Calculated properties

Crystal & Symmetry & Theory & T$_{N}$ [K] & Molecular-field ordering temperature [K] & Curie-Weiss temperature θ$_{CW}$ [K] & Magnon bandwidth [meV] & Maximum magnon propagation speed [km/s] \\
\hline
CaFe$_{2}$O$_{2}$(AsO$_{4}$)$_{2}$ & C2/m, No. 12 & r²SCAN+U & 15 & 113 & 99 & 36 & 0.81 \\